| Formula | Case | Theory | Remark | Quadrupole coupling C_Q of ¹¹⁵In [MHz] |
|---|---|---|---|---|
| amorphous In-Ga-Zn oxide (In:Ga:Zn = 2:1:3) | In atom (bonded to 5 O; 2.47 Å from the defect) at an O vacancy with two H 3.6 and 3.9 Å away (charge +2; as one H on metal and a hydroxyl; the missing O was bonded to 1 In and 3 Zn; the metals nearest to the vacant site are Zn at 1.7 Å, Zn at 2.2 Å, Zn at 2.2 Å, In at 2.5 Å and Zn at 3.0 Å) | HSE06 on r2SCAN geometries | such values missed their lab check, which had only other elements; a learned potential made the glass | 405 |